cubic SrHfO3 in Pm-3m by DFT (PBEsol) → unit-cell edge length a 4.093 Å, crystallographic density D_x 7.607 g cm⁻³, mean nearest-neighbour (NN) spacing 2.216 Å; vs experimental value: a = 4.08 Å (E2_1 (perovskite type)); SrHfO3 (perovskite): density 7.74 g/cm³ (from unit-cell volume)
ordered In0.5Ga0.5As0.75Sb0.25 in Cm, (001) biaxial strain, ε_∥ = -4.5%, ε_⊥ = 0 by DFT (PBEsol) → mean nearest-neighbour (NN) spacing 2.453 Å, shortest In–neighbor distance in the first coordination shell 2.548 Å, largest In–ligand distance in the first coordination shell 2.709 Å
cubic CsPbF3, (001) plane strained biaxially by -0.75% by PBE+D3(BJ) → strain energy E_s 1.086 meV atom⁻¹, half-trace of the in-plane stress tensor (compression negative) -0.755 GPa
Cs4MnCu3F12 in Im-3m by PBE+U → atomic volume 16 Å3/atom